DFT results

Formula	Functional	Interface energy E<sub>int</sub> [J/m²]
RhGa on ZnTe(001)	r²SCAN	0.97
YAg on Ge(001)	r²SCAN	-1.32
BP (001)–Lu<sub>3</sub>Si<sub>5</sub> interface	r²SCAN	0.54
TiGe2 on GaAs(001)	r²SCAN	0.86
Ge (110)–ZrSi interface	r²SCAN	0.35
3C-SiC (001)–ErPt<sub>3</sub> interface	r²SCAN	0.96
InP (001)–Mo interface	r²SCAN	0.71
InAlP<sub>2</sub> (001)–ScPd<sub>3</sub> interface	r²SCAN	0.03